r2SCAN+rVV10 run on amorphous SiBCN with 8 at.% H (Si28B24N54C8H10 model), reaction B-C + H2 → B-H + H-C of one molecule with one B-C bond, at one 1.42 Å bond picked for a low product, with the attacked B bonded to 1 N and 1 C, and the leaving C to 1 B and 2 Si at angles of 117° and 125° to the bond, with the molecule beside it, before it reacts (remark: the glass is a bond-switching model) finished: Bader effective charge of the B being attacked = 2.06 e, q_Bader(leaving C) = -2.62 e, net Bader charge on the reacting molecule's attacking H = 0.03 e, Bader effective charge of the H atom that undergoes transfer = -0.04 e